MgSe/ZnSe, pseudomorphic on MgS0.45Se0.55(001) by HSE06+SOC → electron barrier from the first layer into the second -0.468 eV, hole barrier from the first layer into the second -0.943 eV, theoretical first layer's gap 3.54 eV, theoretical second layer's gap 2.13 eV
β-Al1.5Ga0.5O3/β-Al1.25In0.25Ga0.5O3 on β-Al1.5Ga0.5O3(001) by a dielectric-dependent hybrid+SOC → electron barrier from the first layer into the second -0.761 eV, theoretical first layer's gap 7.04 eV, theoretical second layer's gap 6.09 eV
AlAs/AlP, pseudomorphic on AlAs0.3125P0.6875(110) by HSE06+SOC → electron barrier from the first layer into the second -0.109 eV, hole barrier from the first layer into the second 0.655 eV, theoretical first layer's gap 1.64 eV, theoretical second layer's gap 2.19 eV
SrZrO3/LaInO3, pseudomorphic on LaScO3(001) by a dielectric-dependent hybrid+SOC (remark: this method failed a lab check: barrier for electrons) → electron barrier from the first layer into the second -0.297 eV